r²SCAN predicts that TaPt2Zn [P4/mmm] has a net magnetization of 0.00 μ_B/atom.
r²SCAN gives C₄IrSc₃ [Immm, orthorhombic] a net magnetization of 0.00 μ_B/atom.
r²SCAN gives BCr₃ [Pm3̄n, cubic] a net magnetization of 0.00 μ_B/atom.
r²SCAN gives YPd2As2 [I4/mmm] a net magnetization of 0.00 μ_B/atom.